According to optB88-vdW//r2SCAN+rVV10, the reaction [C6H15O3Si]* + Ru(EtCp)2 → EtCp* + [C6H15O3Si]Ru(EtCp)* (Ru(EtCp)2 = bis(ethylcyclopentadienyl)ruthenium) at a full inhibitor layer of trimethoxy(propyl)silane (bound by Si(nPr)(OMe)3 → SiC6H15O3* + ½ H2; 1.9 per nm²) on bare Ru(0001) (1.57 nm² cell) (remark: not checked against measurements) has a reaction energy (from the separated reactants to the adsorbed products) of 1.97 eV.

According to RPBE//rev-vdW-DF2, the surface reaction MoO2Br2(ads) + H(ads) → MoO2Br(ads) + HBr(ads) on Mo(110) (remark: this method puts whole depositions too far uphill) has a reaction energy (each species adsorbed separately) of 2.17 eV.